DFT results

PBEsol gives monoclinic Mn2Fe5Pt3 in P2/m (using the Mn2Fe5Ni3 cell parameters) (remark: doubtful) a density of states N(E) averaged over approximately EF ± 0.2 eV of 1.254 states/eV per atom, an electron spin polarization in an energy window around EF of -7.39 % and a maximum local spin moment of 1.746 μ_B.
SevenNet-l3i5 (machine-learned potential) gives orthorhombic Nb5Ir7 in Pmm2 (P = 12 GPa) a V/N of 15.3 Å3/atom.
HSE06 predicts that rhombohedral RhCu3Al3 in R3m has a density of states N(E) averaged over approximately EF ± 0.2 eV of 0.317 states/eV per atom.
WC predicts that scheelite-type YVO4 (remark: doubtful: it includes the strain energy of another functional's geometry) has a formation energy from the elements of -3.04 eV per atom.
MACE-MPA-0 (machine-learned potential) gives orthorhombic ScWCr in Imma (remark: without LO-TO splitting) a highest optical phonon frequency at Γ of 186 cm⁻¹.
HSE06+D3 predicts that rhombohedral C4F6 in R-3m has a theoretical minimum direct band gap of 7.714 eV.
PBEsol gives tetragonal Nb3Ru4Ti in I4/mmm an elastic modulus C33 of 329.9 GPa, an elastic modulus C44 of 80.63 GPa, a ν_VRH of 0.351, a polycrystalline P-wave velocity of 5.989 km/s, a transverse acoustic velocity vT in polycrystalline form of 2.865 km/s and a θD from elastic constants of 387.7 K.
AK13 gives Zn2Hg2SeTe3 in P3m1 an orientationally averaged effective hole mass (harmonic average) of 0.244 m_0.
PBEsol gives hexagonal Ta4Nb3 in P6/mmm a formation energy from the elements of 0.15 eV per atom.
BEEF-vdW predicts that rhombohedral CoNi3Si4 in R3 has a theoretical bandgap of 0.00 eV.
HSE06 predicts that Fr3KBr4 in Cmmm (+3% uniaxial strain along [010]) (remark: doubtful) has an orientationally averaged effective hole mass (harmonic average) of 1.367 m_0.
PET-MAD-S 1.6 (machine-learned potential) gives Bi2YS4I in C2/m (remark: doubtful: it relaxed to a cell whose proportions differ from the given one's by over 8%) a G_VRH of 18.66 GPa, a Hill-averaged Young's modulus of 45.83 GPa, a ν_VRH of 0.228, a polycrystalline P-wave velocity of 3.048 km/s, a transverse acoustic velocity vT in polycrystalline form of 1.808 km/s and a θD from elastic constants of 197.0 K.
r2SCAN gives trigonal Ni3AuSn2 in P3m1 (remark: doubtful) an E − E(P6/mmm order, 67% unlike pairs) of -19.03 meV atom⁻¹.
r2SCAN gives tetragonal V3GeSi5 in I4mm a D_calc of 5.240 g/cm3, a mean nearest-neighbor separation of 2.552 Å, an a-axis length of 3.144 Å, a c-axis length of 23.46 Å and a mean V-site bond distance (CN = 10) of 2.579 Å.
r2SCAN gives rhombohedral Mn2Ti3GaS8 in R-3m (using the Mn2Cr3GaS8 cell parameters) (remark: doubtful) an elastic modulus C44 of 20.21 GPa, a ν_VRH of 0.377, a polycrystalline P-wave velocity of 5.851 km/s, a transverse acoustic velocity vT in polycrystalline form of 2.599 km/s and a θD from elastic constants of 329.0 K.
PBEsol predicts that Hf3Ru2Fe in P4/mmm (at 12 GPa) has a V/N of 15.1 Å3/atom.